When a substitutional niobium impurity at the zirconium site (Nb_Zr) in tetragonal YSc₂ZrSb₂ (I4mm, no. 107) (on 1 of 5 sublattice sites) is calculated with DFT-HSE06, the substitution energy is 1.48 eV. When the (112̄0) face of rhombohedral dichromium carbide (R3̄m, no. 166) (thickness t = 6.9 Å) is calculated with DFT-r2SCAN, the density of states within about 0.2 eV of the Fermi level is 0.815 states/eV per atom, the spin polarisation near the Fermi level is 22.41 % and the largest spin moment on one atom is 2.331 μB. We ran HSE12s on the neutral strontium self-interstitial (Srᵢ) in tetragonal Sr₂IrPt₃Ge₄ (P4̄m2, no. 115) (30-site supercell) and found that its density of states within about 0.4 eV of the Fermi level is 0.297 states/eV per atom. We ran EV93 on a substitutional aluminum impurity at the gallium site (Al_Ga) in hexagonal YCu₃Ga₂ (P6/mmm, no. 191) (on 1 of 12 sublattice sites) and found that its density of states within about 0.4 eV of the Fermi level is 0.468 states/eV per atom. When a neutral Mo vacancy in MoRh2 (Cmcm) (36-atom cell, Rh-rich) is calculated with DFT-r2SCAN, the formation energy is 2.70 eV. When Ga substituting for Si (site 1 of 3) in Ti3Mo2Si3C8 (P3m1) (11.1% Ga) is calculated with DFT-PBEsol, the density of states within about 0.4 eV of the Fermi level is 0.345 states/eV per atom. When the (110) face of tetragonal MoFe₂Pt₃ (P4/mmm, no. 123) (thickness t = 7.6 Å) is calculated with WC, the work function is 4.77 eV. We ran DFT-PBEsol on triclinic Rb₄Ag₂As₂SeS₇ (P1, no. 1) (distant pair) and found that its interaction energy of the pair (negative for attraction) is -0.004 eV. When cubic Be₃HgTe₄ (P4̄3m, no. 215) is calculated with MACE-MPA-0 (machine-learned potential), the shear modulus (Hill average) is 31.80 GPa, the Young's modulus (Hill average) is 81.40 GPa, the elastic constant C11 is 90.92 GPa, the elastic constant C12 is 46.93 GPa, the elastic constant C44 is 40.72 GPa and the Poisson's ratio (Hill average) is 0.280. We ran PET-OMat-S (machine-learned potential) on a substitutional manganese impurity at the copper site (Mn_Cu) in monoclinic RhCuSe₄ (P2/m, no. 10) (on 1 of 4 sublattice sites) and found that its substitution energy is -0.45 eV. When the (10-10) surface of SrPd2Ga (P63/mmc) (11.3 Å film) is calculated with SOGGA (remark: doubtful: it includes the strain energy of another functional's geometry), the surface energy is 1.38 J/m2. When the (100) face of tetragonal Y₅PdTe₄ (I4/m, no. 87) (thickness t = 9.5 Å) is calculated with DFT-PBEsol, the work function is 3.12 eV. We ran DFT-PBEsol on a substitutional bismuth impurity at the selenium site (Bi_Se) in wurtzite magnesium selenide (P6₃mc, no. 186) (on 1 of 36 sublattice sites) and found that its net spin moment of the cell is 1 μB and its largest spin moment on one atom is 0.305 μB. When a substitutional copper impurity at the platinum site (Cu_Pt) in orthorhombic VPt₂Pd₆ (Fmmm, no. 69) (on 1 of 6 sublattice sites) is calculated with DFT-r2SCAN, the substitution energy is -0.01 eV. When a substitutional lead impurity at the platinum site (Pb_Pt) in L12 FePt₃ (Pm3̄m, no. 221) (on 1 of 24 sublattice sites) is calculated with DFT-PBEsol (remark: not the ground state), the density of states within about 0.4 eV of the Fermi level is 1.071 states/eV per atom, the spin polarisation near the Fermi level is -45.73 %, the net spin moment of the cell is 33.47 μB and the largest spin moment on one atom is 3.262 μB. We ran DFT-PBEsol on the (11-20) surface of YInSn (P3m1) (6.9 Å film) and found that its density of states within about 0.2 eV of the Fermi level is 0.701 states/eV per atom.